DFT results

trigonal W₂MoVTe₈ (space group P3m1, No. 156) / SCAN+rVV10 / largest spin moment on one atom 1.271 μB
monoclinic NiAg₅Cu₆Sn₄ (space group Pm, No. 6), neutral vacancy on the tin sublattice (next to 8 Ag and 4 Cu), 32-atom supercell / vdW-DF3-opt2 / density of states within about 0.4 eV of the Fermi level 0.343 states/eV per atom
tetragonal CaPt₂AlGe (space group P4/nmm, No. 129), neutral antisite germanium on the aluminum sublattice, 30-atom supercell / N12 / density of states within about 0.4 eV of the Fermi level 0.524 states/eV per atom
plumboselite (Pb3SeO5) (space group Cmc21), sheet, 1 layer / HSE06 / ionization energy 6.09 eV
tetragonal MgC₂ (space group P4₂/mnm, No. 136), germanium at the magnesium position, 1 out of 16 / HSE06 / lattice constant a 3.952 Å / lattice constant c 4.976 Å / mean distance from the doped site to its 2 nearest neighbours 2.327 Å / change in volume per atom 1.796 %
MgSc2Pd4Sn (space group R-3m), neutral Sc-on-Pd antisite (next to 3 Mg, 6 Pd, 4 Sc and 1 Sn), 32-atom cell / HSE06 / density of states within about 0.4 eV of the Fermi level 0.372 states/eV per atom
chalcopyrite AgInSe₂, nickel at the silver position, 1 out of 8 / HSE06 / calculated widest gap near the Fermi level 0.671 eV / calculated gap between filled and empty levels 0.671 eV / net spin moment of the cell 1 μB / largest spin moment on one atom 0.937 μB; vs experiment: undoped AgInSe2 (chalcopyrite, I-42d): band gap = 1.2 eV (direct)
ScW (space group P4/nmm) / r2SCAN / density of states within about 0.2 eV of the Fermi level 0.765 states/eV per atom / mean Fermi velocity 3.320 10⁵ m/s